At the WC level, ordered Mo0.75W0.25Pt [Fmm2] (remark: doubtful: it includes the strain energy of another functional's geometry) shows an alloy formation enthalpy from the Pmma parent compounds MoPt and WPt of -2.768 meV atom⁻¹.